Simulation summary

[rVV10] CuAg7S4 in Cm, No. 8: mean nearest-neighbour (NN) distance of silver for a coordination number of 6 = 2.769 Å